Task: estimate the transition-state theory on RPBE with PBEsol's prefactor result for a single Co adatom on Ru(0001) with 0.25 ML In substituted into the top layer (remark: not checked against measurements; the added element's arrangement is assumed; the prefactor is assumed, and may be tenfold off).
Answer: per-path rate constant for adatom exchange with a surface atom at 25 °C 8e-13 s⁻¹, per-path rate constant for adatom exchange with a surface atom at 100 °C 7.3e-08 s⁻¹, per-path rate constant for adatom exchange with a surface atom at 250 °C 0.033 s⁻¹ and per-path rate constant for adatom exchange with a surface atom at 400 °C 45 s⁻¹

Q: What does transition-state theory on r2SCAN+rVV10 with RPBE's prefactor give for a lone Co adatom on an Ge-doped Co(0001) surface (1/4 of top-layer sites substituted) (remark: not checked against measurements; the added element's arrangement is assumed; the prefactor is assumed, and may be tenfold off)?
A: The per-path rate constant for adatom exchange with a surface atom at 25 °C is 0.022 s⁻¹, the per-path rate constant for adatom exchange with a surface atom at 100 °C is 14 s⁻¹, the per-path rate constant for adatom exchange with a surface atom at 250 °C is 23000 s⁻¹ and the per-path rate constant for adatom exchange with a surface atom at 400 °C is 1.4e+06 s⁻¹.

Q: What does transition-state theory on RPBE with r2SCAN+rVV10's prefactor give for a single Mn adatom on the Cu(100) surface (remark: the same calculation in r2SCAN+rVV10 missed its lab check on barriers; the prefactor is assumed, and may be tenfold off)?
A: The per-path rate constant for adatom exchange with a surface atom at 25 °C is 1.1 s⁻¹, the per-path rate constant for adatom exchange with a surface atom at 100 °C is 360 s⁻¹, the per-path rate constant for adatom exchange with a surface atom at 250 °C is 260000 s⁻¹ and the per-path rate constant for adatom exchange with a surface atom at 400 °C is 9.9e+06 s⁻¹.

Task: estimate the transition-state theory on PBEsol result for a single Mo adatom on Al(100) (remark: the same calculation in r2SCAN+rVV10 missed its lab check on barriers; the adatom is metastable, as it's lower once it enters or rearranges the surface; functionals disagree on its spin; the prefactor is assumed, and may be tenfold off; only a scale, as the barrier is under 3 kT).
Answer: per-path rate constant for adatom exchange with a surface atom at 250 °C 1.3e+12 s⁻¹ and per-path rate constant for adatom exchange with a surface atom at 400 °C 2.6e+12 s⁻¹